Simulation summary

We ran DFT (PBEsol) on a neutral Ti-on-W antisite in TiNbWAl in F-43m, cubic (32-atom cell, from the pure elements) and found that its defect formation energy is 0.42 eV.

We ran r²SCAN+D3(BJ)-ATM on a neutral W vacancy in WGa4 in Im-3m, cubic (40-atom cell, W-rich) and found that its defect formation energy is 4.49 eV.

When a neutral P-on-In antisite (site 2 of 6) in In6N4PAs in P3m1, trigonal (36-atom cell, from the pure elements) is calculated with DFT (PBEsol), the defect formation energy is 0.87 eV.

We ran DFT (r2SCAN) on a neutral Sb-on-In antisite in In2Ga2Al3Sb7 in Imm2, orthorhombic (28-atom cell, from the pure elements) and found that its defect formation energy is 1.79 eV.

When a neutral Te vacancy (site 1 of 2) in Mg3Cd3S4Te2 in Pm, monoclinic (48-atom cell, from the pure elements) is calculated with vdW-DF-cx (remark: doubtful: it includes the strain energy of another functional's geometry), the defect formation energy is 1.96 eV.

When a neutral Sb vacancy in Ca5Zn2Sb in Fmmm, orthorhombic (32-atom cell, from the pure elements) is calculated with DFT-LDA (remark: doubtful: it includes the strain energy of another functional's geometry), the defect formation energy is 3.07 eV.

We ran rev-vdW-DF2 on a neutral Pt interstitial in Sr6RhPt in P-31c, trigonal (32-atom cell, from the pure elements) (remark: doubtful: it includes the strain energy of another functional's geometry) and found that its defect formation energy is -1.38 eV.

When a neutral Ni vacancy (site 3 of 5) in PtNi5GeSi5 in Pm, monoclinic (24-atom cell, from the pure elements) is calculated with PET-OMat-S (machine-learned potential), the defect formation energy is 1.57 eV.

We ran PET-OMat-S (machine-learned potential) on a neutral Ge-on-W antisite (next to 3 Ge and 7 Si) in W3GeSi5 in Fmm2 (27-atom cell, from the pure elements) and found that its defect formation energy is 4.21 eV.

We ran DFT (r2SCAN) on a neutral C vacancy (next to 6 Ti) in Ti3CrC4 in R-3m (32-atom cell, from the pure elements) and found that its defect formation energy is 1.22 eV.

We ran SevenNet-l3i5 (machine-learned potential) on a neutral Sc vacancy (site 2 of 2) in Sc2GeSe4 in R3m, rhombohedral (28-atom cell, from the pure elements) (remark: doubtful: it includes the strain energy of another functional's geometry) and found that its defect formation energy is 4.04 eV.

We ran MS0 on a neutral B-on-C antisite (site 1 of 3) in BeB2C2 in Pmmn, orthorhombic (40-atom cell, from the pure elements) (remark: doubtful: it includes the strain energy of another functional's geometry) and found that its defect formation energy is 2.65 eV.

When a neutral Zn-on-Tl antisite in LiTlZnSe2 in C2/m (30-atom cell, from the pure elements) is calculated with r²SCAN+rVV10, the defect formation energy is 1.81 eV.

We ran N12 on a neutral O vacancy in CsRb2IrO4 in I-4m2, tetragonal (32-atom cell, from the pure elements) (remark: doubtful: it includes the strain energy of another functional's geometry) and found that its defect formation energy is 2.01 eV.

We ran vdW-DF3-opt1 on a neutral Ti vacancy (next to 2 C and 4 N) in Ti3NbC2N2 in Cmmm, orthorhombic (32-atom cell, from the pure elements) (remark: doubtful: it includes the strain energy of another functional's geometry) and found that its defect formation energy is 4.45 eV.

When a neutral W vacancy (next to 5 Ge and 5 Si) in WGeSi in I4mm (36-atom cell, from the pure elements) is calculated with hybrid DFT (HSE06) (remark: doubtful: it includes the strain energy of another functional's geometry), the defect formation energy is 3.06 eV.

When a neutral Zn-on-Ir antisite (next to 4 Cu and 8 Ir) in Ir2CuZn in P4mm, tetragonal (32-atom cell, from the pure elements) is calculated with TM (remark: doubtful: it includes the strain energy of another functional's geometry), the defect formation energy is -0.35 eV.

We ran rMS-RPBEl on the neutral Li interstitial in YSc5InN7 in Cm, monoclinic (28-atom cell, from the pure elements) (remark: doubtful: it includes the strain energy of another functional's geometry) and found that its defect formation energy is 2.76 eV.

We ran mBEEF on a neutral B vacancy in Sc2HfB6 in P6/mmm, hexagonal (27-atom cell, from the pure elements) (remark: doubtful: it includes the strain energy of another functional's geometry) and found that its defect formation energy is 3.81 eV.

We ran SCAN+rVV10 on the neutral Li interstitial in ordered HfSe0.5Te1.5 in P-3m1, trigonal (36-atom cell, from the pure elements) and found that its defect formation energy is -1.44 eV.

When a neutral Nb-on-Ta antisite (site 1 of 2) in ordered Ta0.75Nb0.25W in Pmmm, orthorhombic (32-atom cell, from the pure elements) is calculated with DFT (PBEsol), the defect formation energy is 0.11 eV.

When a neutral Cu vacancy in LiLa2CuO2S2 in P-4m2, tetragonal (32-atom cell, from the pure elements) is calculated with DFT (PBEsol), the defect formation energy is 1.00 eV.

We ran SOGGA on a neutral Pt vacancy (8-fold site) in BaPt4Al6 in P-6m2, hexagonal (33-atom cell, from the pure elements) (remark: doubtful: it includes the strain energy of another functional's geometry) and found that its defect formation energy is 2.89 eV.

We ran MS-B86bl on a neutral Pd vacancy in Bi2Pd in Fm-3m, cubic (24-atom cell, Pd-rich) (remark: doubtful: it includes the strain energy of another functional's geometry) and found that its defect formation energy is 1.31 eV.